First-principles data

Q: What does Kwant, on bands from HSE06 with spin-orbit coupling give for As1 Na1 Zn1 (space group P4/nmm) (donors: 5, acceptors: 5, bias: 0.3)?
A: The tunnelling current at a reverse bias of 0.3 V is 4.8 log₁₀ of A/cm², the tunnelling resistance at zero bias is -4.6 log₁₀ of Ω cm² and the peak forward tunnelling current is 3.1 log₁₀ of A/cm².

Task: estimate the Kwant, on bands from HSE06 with spin-orbit coupling result for ZnGa4As4S (space group Imm2) (donors: 5, acceptors: 5, bias: 0.3).
Answer: tunnelling current at a reverse bias of 0.3 V 4.6 log₁₀ of A/cm², tunnelling resistance at zero bias -4.6 log₁₀ of Ω cm² and peak forward tunnelling current 3.1 log₁₀ of A/cm²

Task: estimate the Kwant, on bands from HSE06 with spin-orbit coupling result for chalcopyrite BeSnAs2 (space group I-42d) (remark: for an indirect gap, without phonons).
Answer: tunnelling current at a reverse bias of 0.3 V 1.5 log₁₀ of A/cm²

Task: estimate the Kwant, on bands from HSE06 with spin-orbit coupling result for As2 Ga2 S1 Zn1 (space group Imm2) (donors: 5, acceptors: 5, bias: 0.3).
Answer: tunnelling current at a reverse bias of 0.3 V 3.7 log₁₀ of A/cm², tunnelling resistance at zero bias -3.6 log₁₀ of Ω cm² and peak forward tunnelling current 2.1 log₁₀ of A/cm²

Task: estimate the Kwant, on bands from HSE06 with spin-orbit coupling result for S5 Sb1 Se1 (space group P1).
Answer: tunnelling current at a reverse bias of 0.3 V -5.1 log₁₀ of A/cm²

Q: What does Kwant, on bands from HSE06 with spin-orbit coupling give for In1 Mg2 Sb1 Se2 (space group Imm2) (donors: 5, acceptors: 5, bias: 0.3)?
A: The tunnelling current at a reverse bias of 0.3 V is 3.6 log₁₀ of A/cm², the tunnelling resistance at zero bias is -2.8 log₁₀ of Ω cm² and the peak forward tunnelling current is 0.9 log₁₀ of A/cm².